Simulation summary

optB88-vdW//rev-vdW-DF2 gives CHCHC* dissociation to CCHC* + H* on CN/Rh(111) with 2.0 CN species/nm² (lateral cell area: 1.01 nm²) (remark: not checked against measurements) a reaction energy (each species adsorbed separately) of 0.44 eV. DFT (PBEsol) gives the band of the Si-Cl stretch of Cl bonded to Si (2 modes per cell) at the reacting site after the step SiH2Cl2(g) → SiH2Cl* + Cl* (at an adatom and the nearest rest atom (bare Si and bare Si)) on clean Si(111)-2×2 with adatoms (A$_{cell}$ = 1.5 nm²) (remark: the product may have lower forms) a mean length of the stretching bonds of 2.077 Å. r2SCAN meta-GGA predicts that Sc-site B in ScAl$_{7}$N$_{8}$ [Cm, monoclinic] (chemically ordered alloy) (remark: this charge state isn't settled) has a distance from the B atom to its nearest neighbour, N (charge +2) of 1.52 Å, a displacement of the B atom from the lattice site (charge +2) of 0.54 Å, a distance from the B atom to its nearest neighbour, N (charge +1) of 1.64 Å and a displacement of the B atom from the lattice site (charge +1) of 0.11 Å. RPBE//rev-vdW-DF2 predicts that NH$_{2}$* + O* → NH* + OH* on TiN(100) (N/Ti termination) (remark: not checked against measurements) has a reaction energy (each species adsorbed separately) of 0.68 eV. ωB97M-V without VV10//ωB97X-D3(BJ) predicts that gaseous Fe(C6H6) (name: (benzene)iron) (remark: spin-contaminated) has a dipole moment of 1.77 D. HSE06 hybrid DFT gives a peroxo defect of charge +2 arising from hole self-trapping in noncrystalline In-Zn oxide (In:Zn molar ratio 1:2) (remark: a learned potential made the glass; not checked against measurements, and a related check on crystals missed) a standard deviation over sites at the top of the valence band of the transition level (+2/0) of 0.15 eV and a standard deviation over sites at the top of the valence band of the transition level above valence band (+2/0) of 0.09 eV. ωB97M-V//ωB97X-D3(BJ) predicts that the gas-phase dissociative electron attachment e⁻ + LaCp2 → LaCp + Cp⁻ (remark: not checked against measurements; a ground state's spin is unsure; spin-contaminated) has a thermochemical threshold energy at 0 K of 2.47 eV. r2SCAN+rVV10 gives B2H6 adsorbed on bare anatase TiO2(101) (coverage 0.86 per nm², intact) a deformation energy of the surface of 0.04 eV, a deformation energy of the adsorbate of 0.01 eV, an interaction energy of the deformed adsorbate and surface of -0.51 eV and a nonlocal dispersion term of the adsorption energy of -0.21 eV. rev-vdW-DF2//r2SCAN+rVV10 predicts that the etch step (*O)2SnF2 + HF(g) + H2O(g) → (*O)SnF3···*OH + H2O(g) (HF adding across the Sn-O back bond, with H2O as the proton's relay; once the site has reacted with 1 HF; Sn in place of the reacting Si atom; the site also has a dative bond to *OH) on α-cristobalite SiO$_{2}$(101) surface with 4.9 single silanols/nm² (1.63 nm² slab model) (remark: not checked against measurements; the product is barely a minimum) has a reaction energy (from the separated reactants to the adsorbed products, before desorption) of -1.20 eV and a desorption energy of the gaseous product of 0.48 eV. HSE06 (partly with r2SCAN force constants) + T-matrix and Boltzmann transport predicts that a Mg interstitial defect in IGZO (ZnInGaO$_{4}$) [R3m, rhombohedral] (modeled as ordered, q = +2 defects at 1E20/cm³, no phonon scattering by electrons or holes) (remark: the same calculation in r2SCAN missed its lab check on dopants that give free carriers; the defect's scattering is probably a little low; the real, disordered material conducts heat much less well) has a mean phonon-defect scattering rate from the force-constant change alone (0.5 THz) of 0.020 ns⁻¹, a mean phonon-defect scattering rate from the force-constant change alone (1 THz) of 0.30 ns⁻¹, a mean phonon-defect scattering rate from the force-constant change alone (1.5 THz) of 1.9 ns⁻¹, a mean phonon-defect scattering rate from the force-constant change alone (2 THz) of 7.7 ns⁻¹, a mean phonon-defect scattering rate from the force-constant change alone (3 THz) of 98 ns⁻¹ and a mean phonon-defect scattering rate from the force-constant change alone (4 THz) of 140 ns⁻¹. a collision-limit estimate on PBE0-D3(BJ) gives the gas-phase reaction SnCl2(OiPr)2 → SnCl(OiPr)2 + Cl (remark: not checked against measurements) a log10 of an upper bound on the high-pressure rate constant in s⁻¹ (200 °C) of -21.3, a log10 of an upper bound on the high-pressure rate constant in s⁻¹ (300 °C) of -14.4 and a log10 of an upper bound on the high-pressure rate constant in s⁻¹ (400 °C) of -9.6. a collision-limit estimate on r2SCAN-D4//PBE0-D3(BJ) predicts that the gas-phase reaction Ga(dmae)3 → Ga(dmae)2 + dmae (dmae: 2-dimethylaminoethoxo) (remark: not checked against measurements) has a log10 of an upper bound on the high-pressure rate constant in s⁻¹ (200 °C) of -17.9, a log10 of an upper bound on the high-pressure rate constant in s⁻¹ (300 °C) of -11.0 and a log10 of an upper bound on the high-pressure rate constant in s⁻¹ (400 °C) of -6.2.